1. Ge3Si3N8 in R3, -0.75% biaxial strain in the (0001) plane: PBEsol theoretical smallest valence-to-conduction band gap at the same k-point 3.221 eV
2. MgPd4O8 in R-3m, +1.2% shear strain between [11-20] and [1-100]: MS-PBEl (remark: doubtful: the cells may differ in a second way, such as a distortion that only some of them made, so their differences needn't come from the stated change) DOS near EF (about ±0.4 eV) 0.476 states/eV per atom
3. La4CoBi2 in Cmmm: PBEsol (remark: without LO-TO splitting) maximum zone-center phonon frequency (no LO-TO splitting) 146 cm-1
4. Au2SnSb in P-6m2: PET-OMat-S (machine-learned potential) (remark: without LO-TO splitting) maximum zone-center phonon frequency (no LO-TO splitting) 148 cm-1
5. SnBr4 in C2/c, pressurized to 8 GPa: rVV10 theoretical smallest valence-to-conduction band gap at the same k-point 1.448 eV
6. Ni4Au2Ag3 in C2/m, in the Pd4Au2Ag3 lattice: r²SCAN total magnetic moment per atom 0.32 μB per atom
7. Ti3Co8Al in P3m1: r²SCAN (remark: doubtful) average volume per atom 12.3 Å³/atom
8. HfNi4Hg in F-43m: r²SCAN K0 193 GPa
9. MgFe2Pd9 in I4/mmm, I4/mmm-type order, 67% pairs of dissimilar atoms: r²SCAN total magnetic moment per atom 0.77 μB per atom
10. Hg3Zn2S5 in I-4m2, +0.5% strain applied along the [001] axis: r²SCAN reciprocal of the direction-averaged inverse hole effective mass 0.199 m0, ΔE vs. the undeformed cell 0.058 meV per atom, uniaxial stress (tension positive) 0.189 GPa
11. La2Fe4RhB4 in Fmmm: MACE-MPA-0 (machine-learned potential) Hill shear modulus 56.89 GPa, Young's modulus E in the Hill approximation 151.5 GPa, Poisson's ratio (Voigt–Reuss–Hill average) 0.332, polycrystalline P-wave velocity 5.453 km/s, transverse acoustic velocity vT in polycrystalline form 2.738 km/s, θD from the mean sound velocity 390.1 K
12. Sb4Se4TeS in C2/m: HSE06 theoretical bandgap 0.31 eV